Simulation summary

We ran SevenNet-0 (machine-learned potential) on rhombohedral Co4FeNi2 [#160] (-1% biaxial strain in the (0001) plane) and found that its strain energy per atom is 2.729 meV/atom and its average in-plane normal stress (+ tensile, − compressive) is -4.400 GPa.
When GaAl3SbAs3 [P3m1] (+2.4% biaxial strain in the (0001) plane, other dimensions held) is calculated with MACE-MPA-0 (machine-learned potential), the strain energy per atom is 12.95 meV/atom and the average in-plane normal stress (+ tensile, − compressive) is 3.223 GPa.
We ran BEEF-vdW on rhombohedral Hg4Mg3Se2Te5 [#160] (-0.8% uniaxial strain along [0001]) and found that its strain energy per atom is 0.310 meV/atom and its stress along the uniaxial loading direction (positive for tension) is -0.359 GPa.
When rhombohedral BaO8Se2Tl2 [#166] (+1.8% shear strain between [0001] and [11-20]) is calculated with PBEsol, the strain energy per atom is 0.207 meV/atom and the shear stress is 0.220 GPa.
When tetragonal Hg2MgSTe2 [#119] (+0.5% biaxial strain in the (110) plane) is calculated with PET-OMat-S (machine-learned potential), the strain energy per atom is 0.167 meV/atom and the average in-plane normal stress (+ tensile, − compressive) is 0.163 GPa.
When Ti3Al [P63/mmc] (+5.4% shear strain between [1-100] and [0001]) is calculated with PBEsol, the strain energy per atom is 9.253 meV/atom and the shear stress is 3.390 GPa.
When monoclinic AlAs2GaIn2Sb2 [#8] (+1.6% uniaxial strain along [001], other dimensions held) is calculated with PBEsol, the strain energy per atom is 2.030 meV/atom and the stress along the uniaxial loading direction (positive for tension) is 1.459 GPa.
We ran CHGNet 0.3.0 (machine-learned potential) on Sr3V2O8 [R-3m] (+3% biaxial strain in the (0001) plane) and found that its strain energy per atom is 6.203 meV/atom and its average in-plane normal stress (+ tensile, − compressive) is 2.069 GPa.
When Ba3SSe2 [P-3m1] (+2% biaxial strain in the (11-20) plane, other dimensions held) is calculated with MACE-MPA-0 (machine-learned potential), the strain energy per atom is 8.623 meV/atom and the average in-plane normal stress (+ tensile, − compressive) is 1.823 GPa.
When NiAs-type AlAs [P63/mmc] (+2% uniaxial strain along [0001]) is calculated with TPSS (remark: doubtful), the strain energy per atom is 2.219 meV/atom.
We ran r²SCAN on tetragonal B2Mo2Ta [#127] (+2.4% biaxial strain in the (001) plane) (remark: doubtful) and found that its strain energy per atom is 25.17 meV/atom.
We ran PET-OMAD-S (machine-learned potential) on Lu2Pt2O7 [Fd-3m] (-3.6% biaxial strain in the (111) plane, other dimensions held) and found that its strain energy per atom is 52.70 meV/atom and its average in-plane normal stress (+ tensile, − compressive) is -20.30 GPa.
When monoclinic Cl4CsK2Tl [#10] (+1.5% biaxial strain in the (010) plane) is calculated with PET-OMat-S (machine-learned potential), the strain energy per atom is 1.273 meV/atom and the average in-plane normal stress (+ tensile, − compressive) is 0.380 GPa.
We ran r²SCAN on double perovskite AlNbO6Sr2 (+2.4% uniaxial strain along [111]) and found that its strain energy per atom is 6.406 meV/atom and its stress along the uniaxial loading direction (positive for tension) is 7.184 GPa.
When In2Ga3P4As [Cm] (-1% uniaxial strain along [100]) is calculated with GFN1-xTB (tight binding), the strain energy per atom is 0.779 meV/atom and the stress along the uniaxial loading direction (positive for tension) is -1.045 GPa.
When monoclinic GeMgO3 [#11] (+3% uniaxial strain along [010]) is calculated with r2SCAN+D3(BJ), the strain energy per atom is 9.062 meV/atom and the stress along the uniaxial loading direction (positive for tension) is 8.205 GPa.
We ran PET-OMAD-S (machine-learned potential) on rhombohedral AlGaIn2P4 [#160] (-1.6% biaxial strain in the (0001) plane) and found that its strain energy per atom is 5.567 meV/atom and its average in-plane normal stress (+ tensile, − compressive) is -2.486 GPa.
When orthorhombic O3W [#60] (-3% biaxial strain in the (001) plane, other dimensions held) is calculated with r²SCAN, the strain energy per atom is 11.59 meV/atom and the average in-plane normal stress (+ tensile, − compressive) is -4.285 GPa.
We ran MACE-MPA-0 (machine-learned potential) on tetragonal Al4Co5 [#139] (-1.5% biaxial strain in the (001) plane) and found that its strain energy per atom is 3.603 meV/atom and its average in-plane normal stress (+ tensile, − compressive) is -3.221 GPa.
When triclinic HfPdS6Zr [#1] (-2% biaxial strain in the (010) plane) is calculated with rev-vdW-DF2, the strain energy per atom is 7.414 meV/atom and the average in-plane normal stress (+ tensile, − compressive) is -3.039 GPa.
When rhombohedral Al3As6Ga4Sb [#160] (+1.5% shear strain between [11-20] and [0001]) is calculated with SG4, the strain energy per atom is 0.541 meV/atom and the shear stress is 0.492 GPa.
We ran MEAM (force field) on orthorhombic Co5Ni3 [#65] (+1.5% uniaxial strain along [100]) and found that its strain energy per atom is 1.444 meV/atom and its stress along the uniaxial loading direction (positive for tension) is 2.811 GPa.
When cubic PtZn7 [#225] (+1.5% biaxial strain in the (110) plane, other dimensions held) is calculated with SevenNet-0 (machine-learned potential), the strain energy per atom is 3.678 meV/atom and the average in-plane normal stress (+ tensile, − compressive) is 2.529 GPa.
We ran PET-OMat-S (machine-learned potential) on full-Heusler Co2GaZr [#225] (-2% biaxial strain in the (001) plane) and found that its strain energy per atom is 7.560 meV/atom and its average in-plane normal stress (+ tensile, − compressive) is -3.965 GPa.